{"formula": "Si", "case": "substitutional indium dopant next to a chromium interstitial defect, charge 0, spin 5/2, about C3v symmetry, nucleus: Si with 4 Si at 2.35 to 2.36 Å, 4.5 Å from the atom with the most spin, mean of 3 alike", "xc": "hybrid DFT (HSE06)", "remark": "the isotropic part lacks core polarization", "Si-29 contact hyperfine constant [MHz]": -2.40, "b(²⁹Si) (A∥ = a + 2b) [MHz]": -0.18}
{"formula": "4H-SiC", "sg": "P63mc", "case": "Pd on Si's site, 4H polytype, charge +1, spin 1/2, on the hexagonal site of Si, about C3v symmetry, nucleus: Si with 4 C at 1.87 to 1.88 Å, 5.01 Å from the atom with the most spin, mean of 3 alike", "xc": "DD-PBE0 on HSE06 geometries", "remark": "the isotropic part lacks core polarization", "Si-29 contact hyperfine constant [MHz]": -12.4, "b(²⁹Si) (A∥ = a + 2b) [MHz]": -1.37}
{"formula": "β-Si3N4", "sg": "P63/m", "case": "aluminum-on-silicon substitution next to a hafnium-on-silicon substitution, charge 0, spin 1/2, about Cs symmetry, nucleus: Si with 4 N at 1.69 to 1.76 Å, 3.63 Å from the atom with the most spin, mean of 2 alike", "xc": "DD-PBE0 on HSE06 geometries", "remark": "the isotropic part lacks core polarization", "Si-29 contact hyperfine constant [MHz]": 3.98, "b(²⁹Si) (A∥ = a + 2b) [MHz]": -0.29}